Computed values

When PtRhS4 (space group C2/m) is calculated with r2SCAN+rVV10, the mean Bader effective charge QB of Pt is 0.51 e, the mean Bader effective charge QB of Rh is 0.60 e and the mean Bader effective charge QB of S is -0.28 e.

When Ag2RhLa8 (space group C2/m) is calculated with DFT (r2SCAN), the mean Bader effective charge QB of La is 0.71 e, the mean Bader effective charge QB of Rh is -2.20 e and the mean Bader effective charge QB of Ag is -1.75 e.

We ran r2SCAN+rVV10 on Tl5NaCl6 (space group C2/m) and found that its mean Bader effective charge QB of Na is 0.89 e, its mean Bader effective charge QB of Tl is 0.72 e and its mean Bader effective charge QB of Cl is -0.75 e.

We ran DFT (r2SCAN) on GaIr3Ca2Ge4 (space group P-4m2) and found that its mean Bader effective charge QB of Ca is 1.43 e, its mean Bader effective charge QB of Ir is -1.24 e, its mean Bader effective charge QB of Ga is 0.29 e and its mean Bader effective charge QB of Ge is 0.14 e.

We ran r2SCAN+U on CeAgCs2Br6 (space group Fm-3m) and found that its mean Bader effective charge QB of Cs is 0.89 e, its mean Bader effective charge QB of Ag is 0.57 e, its mean Bader effective charge QB of Ce is 1.95 e and its mean Bader effective charge QB of Br is -0.71 e.

When InMgAs (space group R-3m) is calculated with r2SCAN+rVV10, the mean Bader effective charge QB of Mg is 1.58 e, the mean Bader effective charge QB of In is 0.39 e and the mean Bader effective charge QB of As is -1.98 e.

We ran DFT (r2SCAN) on Y6Ni2Al (space group Immm) and found that its mean Bader effective charge QB of Y is 1.08 e, its mean Bader effective charge QB of Ni is -2.06 e and its mean Bader effective charge QB of Al is -2.37 e.

We ran DFT (r2SCAN) on Ag3MgSr4 (space group Pmm2) and found that its mean Bader effective charge QB of Sr is 1.24 e, its mean Bader effective charge QB of Mg is -0.27 e and its mean Bader effective charge QB of Ag is -1.56 e.

We ran r2SCAN+rVV10 on KAgSeCl6 (space group P312) and found that its mean Bader effective charge QB of K is 0.87 e, its mean Bader effective charge QB of Ag is 0.65 e, its mean Bader effective charge QB of Se is 1.30 e and its mean Bader effective charge QB of Cl is -0.47 e.

We ran DFT (r2SCAN) on Hf5AlPb2 (space group I4/mcm) and found that its mean Bader effective charge QB of Hf is 0.90 e, its mean Bader effective charge QB of Al is -1.27 e and its mean Bader effective charge QB of Pb is -1.61 e.

When RuSbTe (space group Pmn21) is calculated with DFT (r2SCAN), the mean Bader effective charge QB of Ru is -0.27 e, the mean Bader effective charge QB of Sb is 0.31 e and the mean Bader effective charge QB of Te is -0.04 e.

We ran DFT (r2SCAN) on IrSiS (space group P21) and found that its mean Bader effective charge QB of Ir is -0.78 e, its mean Bader effective charge QB of Si is 1.50 e and its mean Bader effective charge QB of S is -0.73 e.

When Ga2Ag6Sr (space group P4/mmm) is calculated with DFT (r2SCAN), the mean Bader effective charge QB of Sr is 1.40 e, the mean Bader effective charge QB of Ag is -0.18 e and the mean Bader effective charge QB of Ga is -0.15 e.

When Sn4Pd2Ca3 (space group C2/m) is calculated with DFT (r2SCAN), the mean Bader effective charge QB of Ca is 1.40 e, the mean Bader effective charge QB of Pd is -1.00 e and the mean Bader effective charge QB of Sn is -0.54 e.

When TlAg2IF2 (space group P21/m) is calculated with DFT (r2SCAN), the mean Bader effective charge QB of Tl is 0.87 e, the mean Bader effective charge QB of Ag is 0.51 e, the mean Bader effective charge QB of I is -0.37 e and the mean Bader effective charge QB of F is -0.77 e.

When BiDyBr6 (space group C2) is calculated with r2SCAN+rVV10, the mean Bader effective charge QB of Dy is 2.02 e, the mean Bader effective charge QB of Bi is 1.52 e and the mean Bader effective charge QB of Br is -0.59 e.